DFT results

TiN(001)/m-HfO$_{2}$(010)/TiN(001) stack, Hf atom (bonded to 4 O at 2.02 to 2.30 Å, 1 C at 2.06 Å and 1 N at 2.19 Å; bonded to the added C; 2.3 Å into the monoclinic HfO2(010) from the electrode's outer plane) at C on O's site (2.2 Å into the monoclinic HfO2(010) from the electrode's outer plane) in a stack / LAK ΔSCF on r²SCAN geometries (remark: atoms' shifts narrowly missed their lab check; one small model of the interface; the stack has a lower, rebuilt form; includes a wider rearrangement of the stack; the oxide's binding energies are probably too high) / Hf 4f binding-energy shift from gaseous HfF$_{4}$ (Fermi-level reference for the solid, vacuum-level reference for the gas) -9.32 eV